Simulation summary

Formula & System & Method & Remark & Result \\
\hline
monoclinic (P21/c) HfO2 with Gd on 6.25% of the cation sites and compensating vacancies on 1.56% of the O sites & stress-free, one quasi-random Hf30Gd2O63 cell & r2SCAN+rVV10 & - & ⟨Z*⟩ of Gd 3.93 e; ⟨Z*⟩ of Hf 5.11 e; ⟨Z*⟩ of O -2.56 e \\
monoclinic (P21/c) HfO2 with Gd on 6.25% of the cation sites and compensating vacancies on 1.56% of the O sites & clamped to the polar phase's (001) plane at +3% biaxial strain, in its own lowest orientation, one quasi-random Hf30Gd2O63 cell & r2SCAN+rVV10 & - & ⟨Z*⟩ of Gd 3.93 e; ⟨Z*⟩ of Hf 5.10 e; ⟨Z*⟩ of O -2.55 e \\
tetragonal (P42/nmc) Hf0.5Zr0.5O2 with Gd on 6.25% of the cation sites and compensating vacancies on 1.56% of the O sites & clamped to the polar phase's (111) plane at -1% biaxial strain, in its own lowest orientation, one quasi-random Hf15Zr15Gd2O63 cell & r2SCAN+rVV10 & the tetragonal cell is distorted, and is tetragonal only on average & ⟨Z*⟩ of Gd 4.03 e; ⟨Z*⟩ of Hf 5.24 e; ⟨Z*⟩ of Zr 5.39 e; ⟨Z*⟩ of O -2.66 e \\
monoclinic P21/c ZrO2 with 6.25% cation-site Gd doping and 1.56% of O sites vacant for charge compensation & clamped to the polar phase's (111) plane at +2% biaxial strain, in its own lowest orientation, one quasi-random Zr30Gd2O63 cell & r2SCAN+rVV10 & - & ⟨Z*⟩ of Gd 3.98 e; ⟨Z*⟩ of Zr 5.29 e; ⟨Z*⟩ of O -2.64 e \\
polar orthorhombic (Pca21) ZrO2 with Gd on 12.5% of the cation sites and Ta on 12.5% of the cation sites & stress-free, one quasi-random Zr24Gd4Ta4O64 cell & r2SCAN+rVV10 & - & ⟨Z*⟩ of Gd 4.07 e; ⟨Z*⟩ of Zr 5.39 e; ⟨Z*⟩ of Ta 6.31 e; ⟨Z*⟩ of O -2.67 e \\